PBEsol on HSE06 geometries gives the B-B pair (B_C–B_Si) in 3C-CSi (F-43m) (3C polytype, charge +1, spin 1/2, about Cs symmetry, nucleus: C with 4 Si at 1.88 to 1.91 Å, 2.96 Å from the atom with the most spin, mean of 2 alike) (remark: probably depends on the cell's size) an isotropic ¹³C hyperfine coupling constant of 4.13 MHz, a dipolar ¹³C hyperfine coupling constant T (A∥ = a_iso + 2T) of 3.31 MHz and a Voronoi spin population of the atom of 0.030 electrons.